DFT results

crystal; space group; functional; magnetisation [T]; spin polarisation at Fermi level [%]
Fe2LuB2; I4/mmm; r2SCAN; 0.70; 29